Computed values

DFT (PBEsol) run on HfCr2TiN2 in Pm, [100]–[010] shear strain: +1.5% finished: magnetization M = 0.16 μB/atom
LAK run on C5FeO5 in C2/c, P = 1 GPa finished: electron effective mass m* = 3.31 m_e
hybrid DFT (HSE06) run on Mg3Cd4Se7 in R3m, using the Mg3Zn4Se7 cell parameters finished: calculated band gap Eg = 2.15 eV
hybrid DFT (HSE06) run on Cs2MnCl5Br in I4mm, spins up-up-down finished: magnetization M = 0.11 μB/atom
DFT (r2SCAN) run on TiVO3 in Pm-3m (remark: not the ground state) finished: magnetization M = 0.60 μB/atom
MACE-MPA-0 (machine-learned potential) run on CuAu5In2 in Pmm2, biaxially strained by +2% in the (010) plane finished: volume = 18.5 Å³ per atom
rev-vdW-DF2 run on HfPdFeGa in I-4m2 finished: magnetization M = 0.00 μB/atom
DFT (r2SCAN) run on tetragonal triuranium silicide finished: density of electronic states g(E) within roughly 0.2 eV on either side of the Fermi level = 1.812 states/eV per atom, energy relative to the Fmmm phase = -0.310 meV/atom
DFT (LDA) run on C4H9NO4Te in Pc finished: calculated minimum direct band gap = 3.381 eV
DFT (LDA) run on MgGa2GeN4 in Pmm2 finished: electron effective mass m* = 0.19 m_e
r2SCAN+rVV10 run on LiSbS in P2_1/m finished: volume = 23.0 Å³ per atom
r2SCAN-L run on Au2In in C2/m finished: volume = 20.0 Å³ per atom